Computed values

Si(110) with H termination away from the reaction site, reaction H2O(g) → OH* + H* (dissociative adsorption) at two bonded surface atoms (bare Si and bare Si), 1.25 nm² supercell by transition-state theory on rev-vdW-DF2//r2SCAN+rVV10 (remark: r2SCAN+rVV10 missed its lab check on barriers) => log10(rate/s⁻¹) per free site from the gas at 1 Torr, 400 °C 4.5, log10(rate/s⁻¹) per free site from the gas at 1 Torr, 600 °C 4.0, log10(rate/s⁻¹) per free site from the gas at 1 Torr, 800 °C 3.7, log10(rate/s⁻¹) per free site from the gas at 1 Torr, 1000 °C 3.5, log10(k/s⁻¹) from the adsorbed state at 400 °C 9.8, log10(k/s⁻¹) from the adsorbed state at 600 °C 10.5
silanol-terminated alpha-cristobalite SiO₂ (101) surface, 4.9 OH nm⁻², all single silanols, etch step (*O)3Si(OH) + HF(g) → (*O)3SiF + H2O(g) (HF replacing OH, with a neighbouring group of the surface as the proton's relay), 1.63 nm² supercell by transition-state theory on ωB97M-V//r2SCAN+rVV10 (remark: r2SCAN+rVV10 missed its lab check on barriers) => log10(rate/s⁻¹) per free site, from the gas at 1 Torr and 25 °C -19.1, log10(rate/s⁻¹) per free site, from the gas at 1 Torr and 250 °C -10.3, log10(rate/s⁻¹) per free site, from the gas at 1 Torr and 600 °C -5.7, log10(k/s⁻¹) from the adsorbed state at 25 °C -18.5, log10(k/s⁻¹) from the adsorbed state at 250 °C -5.6, log10(k/s⁻¹) from the adsorbed state at 600 °C 1.3